First-principles data

Compound, Symmetry, Method, Magnetic moment per atom [Bohr magnetons per atom]
MoSeO4, P2/m, PW91, 0.00